Computed values

Stillinger-Weber (force field) gives Hg5Se2Te3 (R3m) (+0.75% uniaxial strain along [1-100]) an average volume per atom of 31.5 Å3/atom.